First-principles data

Calculations on a surface Ir atom (bonded to 9 Ir, and to Ni of the adsorbate; level with the adsorbate-free surface's top heavy atom) beside the adsorbed product of the step Ni(CO)4 → Ni(CO)3* + CO* on clean Ir(111) (at a coverage of 0.98/nm²) with r²SCAN+rVV10 (remark: the product may have lower forms) yield a minimum bond distance r$_{min}$(Ir–Ir) of 2.66 Å, a largest bonded Ir–Ir distance of 2.79 Å and an Ir–Ni(ads) bond length of 2.48 Å.